Computed values

With one-shot HSE06 on r2SCAN+rVV10 orbitals and geometries, we obtain for a slab model of the tetragonal ZrO2 (110) surface (P42/nmc, free-standing, 6 cation layers) (indexing cell: 3.6 × 3.6 × 5.2 Å, surface substitution: O → 2 F, count on each face: 1 per 26 Å² cell) (remark: not checked against measurements; it may have no barrier to the lower form; only metastable; the k-mesh can miss a band edge) an ionization energy of the surface with the higher vacuum level of 8.99 eV, an ionisation energy I measured to the lower of the slab's two vacuum levels of 8.94 eV, an electron affinity of the surface with the higher vacuum level of 3.38 eV, a χ (surface with lower E_vac) of 3.33 eV and a theoretical bandgap energy (counting any surface states) of 5.61 eV.
Calculations on an isolated slab with 6 metal-atom layers built from bulk ferroelectric Pca21 HfO2 in the (010) orientation (polar axis along c, 4 H2O adsorbed on each surface per 26 Å² cell) with one-shot HSE06 on r2SCAN+rVV10 orbitals and geometries (remark: this method missed its lab check; some molecules are loosely bound and turn easily; sensitive to the arrangement of H; the k-mesh can miss a band edge) yield an ionization energy from the bulk VBM averaged over both surfaces of 8.60 eV.